First-principles data

Q: What does r2SCAN give for Pb3S2Se (space group I4/mmm)?
A: The electron band mass is 0.17 m0.

Q: What does PBEsol give for GaSbTa2O8 (space group P2) (remark: doubtful)?
A: The electron band mass is 1.71 m0.